ωB97M(2)//PBE0-D3(BJ) gives the gas-phase reaction InMe2(OiPr) → InMe2(OH) + propene (remark: not checked against measurements) a one-step enthalpic barrier at 298 K of 253.0 kJ/mol.

PBE0-D3(BJ)//ωB97X-D3(BJ) predicts that the vapor-phase conversion of MoO2Cl2 and Si2H6 into MoH(O)2Cl and SiH3SiH2Cl by exchange of ligands (remark: not checked against measurements) has a Δ‡H at 298 K (singlet PES, referenced to separated reactants) of 99.0 kJ/mol.

PBE0-D3(BJ) predicts that the gas-phase reaction RhCp(CO)2 + H2 → RhH(CO)2 + CpH (remark: not checked against measurements; the saddle lies below the separated products; oxidative addition wasn't searched) has an apparent enthalpy barrier of the single step at 298 K, relative to infinitely separated reactants of 134.7 kJ/mol and a S(TS) − ΣS(separated reactants) at 298 K and 1 bar, one step of -111 J/(mol K).

PW6B95-D3(BJ)//ωB97X-D3(BJ) predicts that the gas-phase abstraction TaI5 + H → TaI4 + HI (remark: the same calculation in ωB97M-V missed its lab check on activation energies; strong spin-orbit coupling is left out) has an enthalpy of activation at 298 K (doublet pathway, from separated reactants) of -7.6 kJ/mol.

PBE0-D3(BJ) predicts that the gas-phase reaction SiF4 + NH3 → SiF3(NH2) + HF (remark: not checked against measurements; the barrier from the reactants' complex may be much higher) has an apparent enthalpy barrier of the single step at 298 K, relative to infinitely separated reactants of 92.0 kJ/mol and a S(TS) − ΣS(separated reactants) at 298 K and 1 bar, one step of -137 J/(mol K).

ωB97M(2)//PBE0-D3(BJ) predicts that the gas-phase reaction GeH3Cl → GeH2 + HCl (remark: not checked against measurements) has a one-step enthalpic barrier at 298 K of 235.2 kJ/mol.

ωB97M-V//ωB97X-D3(BJ) predicts that the gas-phase reaction Al(CH3)3 + Si(OOH)(OSiH3)3 → Al(OOSi(OSiH3)3)(CH3)2 + CH4 (second reactant: a molecular model of a hydroperoxide; surface modeled: silica) (remark: not checked against measurements; another of the model's groups binds in the highest saddle, which may lie too low) has a Δ‡H at 298 K (singlet PES, referenced to separated reactants) of -45.5 kJ/mol.

r2SCAN+rVV10//PBE0-D3(BJ) predicts that the gas-phase reaction CH3CH(OH)CH2NCH2 → CH3CHCHNCH2 + H2O (remark: the same calculation in ωB97M-V missed its lab check on main-group barriers) has an enthalpy barrier at 298 K for one step of 233.3 kJ/mol.

ωB97M(2)//PBE0-D3(BJ) predicts that the gas-phase reaction SiH3(NEt2) + NH3 → SiH3(NH2) + HNEt2 (remark: not checked against measurements; the barrier from the reactants' complex may be much higher) has an apparent enthalpy barrier of the single step at 298 K, relative to infinitely separated reactants of 108.6 kJ/mol.

ωB97M-V//PBE0-D3(BJ) predicts that the gas-phase reaction Zn(iPr-amd)(C2H5) → ZnH(iPr-amd) + C2H4 (iPr-amd: N,N'-diisopropylacetamidinate) (remark: this method missed its lab check on main-group barriers) has an enthalpy barrier at 298 K for one step of 190.3 kJ/mol.

ωB97M(2)//PBE0-D3(BJ) gives the gas-phase reaction SiCl3(OtBu) → SiCl3(OH) + Me2C=CH2 (remark: not checked against measurements) a one-step enthalpic barrier at 298 K of 195.1 kJ/mol.

PBE0-D3(BJ) gives the gas-phase reaction Ti(NMe2)4 + H2S → Ti(NMe2)3(SH) + HNMe2 (remark: not checked against measurements; the barrier from the reactants' complex may be much higher) an apparent enthalpy barrier of the single step at 298 K, relative to infinitely separated reactants of -10.5 kJ/mol and a S(TS) − ΣS(separated reactants) at 298 K and 1 bar, one step of -151 J/(mol K).

ωB97M-V//ωB97X-D3(BJ) predicts that the vapor-phase conversion of WOF4 and SiH2Cl2 into WOClF3 and SiH2ClF by exchange of ligands (remark: not checked against measurements; part of the path wasn't followed, so the barrier may be higher) has a Δ‡H at 298 K (singlet PES, referenced to separated reactants) of 45.5 kJ/mol.

PW6B95-D3(BJ)//ωB97X-D3(BJ) predicts that the gas-phase reaction Hf(MeCp)2(CH3)2 + cyclo[NHSiH2NHSiH2] → Hf(cyclo[NSiH2NHSiH2])(MeCp)(CH3)2 + MeCpH (second reactant: a molecular model of a silazane ring of two Si; surface modeled: silicon nitride; MeCpH: 1-methylcyclopentadiene) (remark: not checked against measurements; a structure keeps a stray imaginary mode) has a Δ‡H at 298 K (singlet PES, referenced to separated reactants) of 121.4 kJ/mol.

PBE0-D3(BJ) gives the gas-phase reaction Al(EtCp) → AlH + cyclo[C(CHCH3)CHCHCHCH] (remark: the same calculation in ωB97M-V missed its lab check on main-group barriers; the saddle lies below the separated products) an enthalpy barrier at 298 K for one step of 208.9 kJ/mol and an activation entropy at 298 K and 1 bar (one step) of 2 J/(mol K).

ωB97M(2)//PBE0-D3(BJ) gives the gas-phase reaction Zr(NMe2)3(NEtMe) → Zr(NHMe)(NMe2)3 + C2H4 (remark: not checked against measurements) a one-step enthalpic barrier at 298 K of 274.6 kJ/mol.

ωB97M-V//PBE0-D3(BJ) gives the gas-phase reaction V(NEtMe)4 → V(NHMe)(NEtMe)3 + C2H4 (remark: not checked against measurements) a one-step enthalpic barrier at 298 K of 272.6 kJ/mol, a one-step free-energy barrier, ΔG‡, at T = 298 K and p = 1 bar of 274 kJ/mol, a one-step free-energy barrier, ΔG‡, at T = 500 K and p = 1 bar of 275 kJ/mol and a one-step free-energy barrier, ΔG‡, at T = 700 K and p = 1 bar of 275 kJ/mol.

ωB97M-V//ωB97X-D3(BJ) predicts that the gas-phase reaction MoO2Br2 + SiH3NHSiH3 → MoO(N(SiH3)2)(OH)Br2 (second reactant: a molecular model of an imide bridge; surface modeled: silicon nitride) (remark: not checked against measurements) has a Δ‡H at 298 K (singlet PES, referenced to separated reactants) of 102.0 kJ/mol.

PW6B95-D3(BJ)//ωB97X-D3(BJ) predicts that the gas-phase ligand exchange Ru(C2H5)Cp(CO)2 + BH3 → RuHCp(CO)2 + BH2CH2CH3 (remark: not checked against measurements; part of the path wasn't followed, so the barrier may be higher) has a Δ‡H at 298 K (singlet PES, referenced to separated reactants) of 65.4 kJ/mol.

PBE0-D3(BJ) predicts that the gas-phase reaction ZnMe(NHiPr) → ZnHMe + HN=CMe2 (remark: not checked against measurements) has a one-step enthalpic barrier at 298 K of 154.9 kJ/mol and an entropy of activation at 298 K and 1 bar (one step) of -16 J/(mol K).

PBE0-D3(BJ)//ωB97X-D3(BJ) predicts that the gas-phase abstraction reaction of WBr5 with CH3 to give WBr4 and CH3Br (remark: the same calculation in ωB97M-V missed its lab check on activation energies; strong spin-orbit coupling is left out) has a TS enthalpy relative to isolated reactants (triplet surface, T = 298 K) of -10.3 kJ/mol.

PBE0-D3(BJ)//ωB97X-D3(BJ) gives the reaction ZnCl2(g) + SiHCl3(g) → Zn(SiCl3)Cl(g) + HCl(g) (remark: not checked against measurements) a Δ‡H at 298 K (singlet PES, referenced to separated reactants) of 170.3 kJ/mol.

PBE0-D3(BJ)//ωB97X-D3(BJ) gives the vapor-phase oxidative addition (OA) step RhCl(PF3) + H2O → RhH(OH)Cl(PF3) (remark: the same calculation in ωB97M-V missed its lab check on activation energies) a TS enthalpy relative to isolated reactants (triplet surface, T = 298 K) of 129.6 kJ/mol.

CCSD(T)//ωB97X-D3(BJ) predicts that the gas-phase abstraction reaction of Zn(C2H5)2 with CH3 to give Zn(CH3CH)(C2H5) and CH4 (remark: the same calculation in ωB97M-V missed its lab check on activation energies; its basis overbinds saddles with such heavy atoms, so the barrier is probably too low) has an enthalpy of activation at 298 K (doublet pathway, from separated reactants) of 42.1 kJ/mol.

PW6B95-D3(BJ)//ωB97X-D3(BJ) gives the gas-phase reaction HF + SiH(NH2)3 → H2 + SiF(NH2)3 (second reactant: a molecular model of a hydride on nitride; surface modeled: silicon nitride) (remark: not checked against measurements) a Δ‡H at 298 K (singlet PES, referenced to separated reactants) of 74.5 kJ/mol.

PBE0-D3(BJ) gives the gas-phase reaction SiH3(NsBu2) + H2O → SiH3(OH) + HNsBu2 (remark: not checked against measurements; the barrier from the reactants' complex may be much higher) an apparent enthalpy barrier of the single step at 298 K, relative to infinitely separated reactants of 61.7 kJ/mol and a S(TS) − ΣS(separated reactants) at 298 K and 1 bar, one step of -175 J/(mol K).

r2SCAN-D4//ωB97X-D3(BJ) gives the gas-phase abstraction Ru(EtCp)2 + H → Ru(cyclo[C(CH2CH2)CHCHCHCH])(EtCp) + H2 (remark: the same calculation in ωB97M-V missed its lab check on activation energies) an enthalpy of activation at 298 K (doublet pathway, from separated reactants) of 7.6 kJ/mol.

PBE0-D3(BJ)//ωB97M-V predicts that the gas-phase reaction Y(NEtMe)3 + H2O → Y(NEtMe)2(OH) + HNEtMe (remark: not checked against measurements; the saddle lies below the separated products; the reactants first form a complex; the barrier from the reactants' complex may be much higher) has an apparent enthalpy barrier of the single step at 298 K, relative to infinitely separated reactants of -90.2 kJ/mol.

r2SCAN-D4//PBE0-D3(BJ) gives the gas-phase reaction Ni(MeCp)2 + H2O → Ni(MeCp)(OH) + MeCpH (remark: not checked against measurements; the saddle lies below the separated products; the barrier from the reactants' complex may be much higher) an apparent enthalpy barrier of the single step at 298 K, relative to infinitely separated reactants of 85.7 kJ/mol.

r2SCAN-D4//PBE0-D3(BJ) predicts that the gas-phase reaction As(OEt)3 → As(OH)(OEt)2 + C2H4 (remark: not checked against measurements) has a one-step enthalpic barrier at 298 K of 227.8 kJ/mol.

CCSD(T)//ωB97X-D3(BJ) gives the homogeneous gas-phase protolytic reaction between In(CH3)3 and HCOOH producing In(HCOO)(CH3)2 and CH4 (remark: the same calculation in ωB97M-V missed its lab check on activation energies; its basis overbinds saddles with such heavy atoms, so the barrier is probably too low) a Δ‡H at 298 K (singlet PES, referenced to separated reactants) of -31.6 kJ/mol.

CCSD(T)//ωB97X-D3(BJ) gives the vapor-phase conversion of SiH2Cl2 and Zn(C2H5)2 into SiH2ClCH2CH3 and Zn(C2H5)Cl by exchange of ligands (remark: not checked against measurements; its basis overbinds saddles with such heavy atoms, so the barrier is probably too low) a Δ‡H at 298 K (singlet PES, referenced to separated reactants) of 75.1 kJ/mol.